DFT results

Task: estimate the r2SCAN+rVV10+SOC result for W3Mo (Pmm2).
Answer: volume 16.0 Å³/atom

Q: What does RS-DDH give for rhombohedral Ba1 Hf1 La2 O6 (R3, rhombohedral)?
A: The theoretical band gap is 6.10 eV.

Q: What does DFT (PBEsol) give for ZrIrCu (Cmcm)?
A: The energy of formation is -0.57 eV/atom.

Q: What does HSE06 hybrid DFT give for rhombohedral As1 Cu3 K2 P1 Rb1 (R3m, rhombohedral) (remark: doubtful: it includes the strain energy of another functional's geometry)?
A: The energy of mixing from RbK2Cu3As2 and RbK2Cu3P2 in the R-3m structure is 0.248 meV/atom.